Formula, Symmetry, Functional, Result
Ba2AgZn2, Amm2, DFT (r2SCAN), ε2^inter(3 eV) 4.4; ε2^inter(5 eV) 3.1
Cu₃STe, "P2₁/m, no. 11", r²SCAN+rVV10, color coordinate L* 52; CIELAB red-green coordinate a* 0.00; CIE 1976 b* coordinate -16; C* 16
AuPt₄Sc₅, "P4/mmm, no. 123", DFT (r2SCAN), shear modulus μ 42.1 GPa; Young's modulus 115 GPa; Poisson's ratio σ 0.37; density ρ 11.1 g/cc; bulk modulus −V(∂P/∂V) 143 GPa; universal anisotropy index A^U 0.36
NbPd₁₂Zn₃, "P4/mmm, no. 123", DFT (r2SCAN), ε2^inter(0.5 eV) 80; ε2^inter(0.75 eV) 72; ε2^inter(1 eV) 39; ε2^inter(1.25 eV) 33; ε2^inter(1.5 eV) 35; ε2^inter(2 eV) 27
Bi₃GeLi₃Mg₅, "R3m, no. 160", r²SCAN shifted to the HSE06 gap with spin–orbit coupling, no(589 nm) 4.19; index of refraction for c-polarized light (589 nm) 4.09
Ge₂InTe₃Y₆, "C2/m, no. 12", r²SCAN+rVV10, 4s-projected electron count per Ge site in the occupied bands 1.4; occupied Ge 4s band center relative to the Fermi level -7.88 eV; 4p-projected electron count per Ge site in the occupied bands 3.3; occupied Ge 4p band center relative to the Fermi level -1.46 eV; 5s-projected electron count per Te site in the occupied bands 1.6; occupied Te 5s band center relative to the Fermi level -11.90 eV
Br₈LiRb₃Tl₄, "C2/m, no. 12", r²SCAN+rVV10, first-neighbor distance r(Li–Br) 2.98 Å; first-neighbor distance r(Tl–Br) 3.27 Å; first-neighbor distance r(Rb–Br) 3.32 Å
Ba2SrAs4, Fdd2, r²SCAN+rVV10, ΔE(VB1–VB2) 0.05 eV
C₁₂F₁₈InK₃O₁₂, "P3̄, no. 147", DFT (r2SCAN), shear modulus μ 5.0 GPa; Young's modulus 12.9 GPa; Poisson's ratio σ 0.29; density ρ 2.32 g/cc; bulk modulus −V(∂P/∂V) 10.4 GPa; universal anisotropy index A^U 3.6
HfPt5Al, P4/mmm, DFT (r2SCAN), volume-normalised absorption cross-section of a small spherical particle in water over 400–700 nm 7.4 μm²/μm³; volume-normalised absorption cross-section of a small spherical particle in water over 700–1350 nm 3.2 μm²/μm³
Al₂LaMgPt₂, "P3̄m1, no. 164", DFT (r2SCAN), V/N 19.8 Å^3/atom
CrPt₅Sb, "P4/mmm, no. 123", DFT (r2SCAN), g(EF) 0.79 per eV per atom
HfNiGa, P-62m, DFT (r2SCAN), ε1 at 633 nm 13; imaginary part of the relative permittivity at 633 nm 26
S₄Y₃, "Cmmm, no. 65", DFT (r2SCAN), first-neighbor distance r(Y–S) 2.73 Å
CoPt, "Pmma, no. 51", DFT (r2SCAN), volume-normalised absorption cross-section of a small spherical particle in water over 400–700 nm 12 μm²/μm³; volume-normalised absorption cross-section of a small spherical particle in water over 700–1350 nm 3.5 μm²/μm³
B₂Li₃O₆Y, "P2₁/c, no. 14", DFT (r2SCAN), electron effective mass along b 0.61 m_e; effective mass of conduction electrons along a direction inclined 5° to the reciprocal lattice vector a* 0.65 m_e; electron mass 5° off the c-axis 0.77 m_e